Computed values

compound  space group  functional  transverse sound velocity vt of the polycrystalline aggregate [km/s]  elastic Debye temperature θD [K]
ZnCdHg₂SeTe₃  Pmm2, #25  LDA  1.533  165.2
Lu5ScTaO12  P1  GGA-PBEsol  2.797  402.9
Ga₄SbAsBi₂  I-4, #82  GGA-PBEsol  2.046  222.2
Cs3KLi4O4  P1  GGA-PBEsol  1.184  136.8
Co₄AgRuAl₄  P2/m, #10  SevenNet-0 (machine-learned potential)  2.302  324.7
Ag₂InAlS₂Se₂  P1, #1  GGA-PBEsol  1.842  214.9
Be₂Hg₂Se₃S  Pm, #6  optPBE-vdW  1.978  232.9
ordered GaP₀.₈Sb₀.₂  I-4m2, #119  GGA-PBEsol  3.188  378.2
GaB₂P₂Sb  P3m1, #156  HISS  4.544  587.8
Ga2AlIn2N5  R3m  GGA-PBEsol  3.521  500.7
HfTiNi₂W₂  Imm2, #44  HSE12s  2.357  317.4
Co₄AsP₃SeS₃  R3, #146  GGA-PBEsol  4.606  637.9
AgAuZnSiTe₄  I-4, #82  PET-OMat-S (machine-learned potential)  1.678  179.0
Ti4B3C  Cm  GGA-PBEsol  6.528  991.6
B₂NP  Pmn2₁, #31  GFN1-xTB (tight binding)  7.737  1228
Ta₃Cr₂MoCo₃Pt₃  P-1, #2  PET-OMat-S (machine-learned potential)  2.689  368.9